Computed values

Formula	Space group	Method	Result
trigonal Sc2SeO6	P321	r²SCAN	pressure coefficient of the band gap dE_g/dP 17.8 meV/GPa; calculated dE_g/d ln V -3.11 eV; calculated direct band gap deformation potential ∂Eg,dir/∂ln V -3.61 eV; bulk modulus (K) 175 GPa
BaCoS2	P-1	r²SCAN	pressure coefficient of the band gap dE_g/dP -75.9 meV/GPa; calculated dE_g/d ln V 4.04 eV; calculated direct band gap deformation potential ∂Eg,dir/∂ln V 3.65 eV; logarithmic volume derivative of the magnetic moment 0.49; bulk modulus (K) 53.2 GPa
orthorhombic Bi(TeO3)F	Pca21	r²SCAN	pressure coefficient of the band gap dE_g/dP 9.0 meV/GPa; calculated dE_g/d ln V -0.54 eV; calculated direct band gap deformation potential ∂Eg,dir/∂ln V -0.48 eV; bulk modulus (K) 60.1 GPa
monoclinic MnFe3(PO4)4	Pm	r2SCAN+U	pressure coefficient of the band gap dE_g/dP -12.3 meV/GPa; calculated dE_g/d ln V 0.74 eV; calculated direct band gap deformation potential ∂Eg,dir/∂ln V 0.74 eV; logarithmic volume derivative of the magnetic moment 0.06; bulk modulus (K) 59.8 GPa
rhombohedral BaGeF6	R-3m	r²SCAN	pressure coefficient of the band gap dE_g/dP 60.9 meV/GPa; calculated dE_g/d ln V -2.98 eV; calculated direct band gap deformation potential ∂Eg,dir/∂ln V -3.34 eV; bulk modulus (K) 49.0 GPa
Na2MgGeO4	Pc	r²SCAN	pressure coefficient of the band gap dE_g/dP 62.2 meV/GPa; calculated dE_g/d ln V -4.56 eV; calculated direct band gap deformation potential ∂Eg,dir/∂ln V -4.77 eV; bulk modulus (K) 73.3 GPa
monoclinic CuSi2P3	Cc	r²SCAN	pressure coefficient of the band gap dE_g/dP -11.8 meV/GPa; calculated dE_g/d ln V 1.25 eV; calculated direct band gap deformation potential ∂Eg,dir/∂ln V 1.25 eV; bulk modulus (K) 105 GPa
cubic TaPtAl intermetallic	F-43m	r²SCAN	pressure coefficient of the band gap dE_g/dP -4.2 meV/GPa; calculated dE_g/d ln V 0.80 eV; calculated direct band gap deformation potential ∂Eg,dir/∂ln V 0.80 eV; bulk modulus (K) 190 GPa
monoclinic AgSbH2Cl8	C2/m	r2SCAN+rVV10	pressure coefficient of the band gap dE_g/dP -37.7 meV/GPa; calculated dE_g/d ln V 0.45 eV; calculated direct band gap deformation potential ∂Eg,dir/∂ln V 0.45 eV; bulk modulus (K) 12.0 GPa
monoclinic YAl7N8 (yttrium aluminum nitride)	Cm	r²SCAN	pressure coefficient of the band gap dE_g/dP 32.3 meV/GPa; calculated dE_g/d ln V -6.07 eV; bulk modulus (K) 188 GPa
BiRuO4	Cmcm	r²SCAN	pressure coefficient of the band gap dE_g/dP 0.4 meV/GPa; calculated dE_g/d ln V -0.05 eV; calculated direct band gap deformation potential ∂Eg,dir/∂ln V -0.06 eV; logarithmic volume derivative of the magnetic moment 0.07; bulk modulus (K) 127 GPa
monoclinic Ga2TiO5 (gallium titanium oxide)	C2/c	r²SCAN	pressure coefficient of the band gap dE_g/dP 6.1 meV/GPa; calculated dE_g/d ln V -1.33 eV; calculated direct band gap deformation potential ∂Eg,dir/∂ln V -1.33 eV; bulk modulus (K) 217 GPa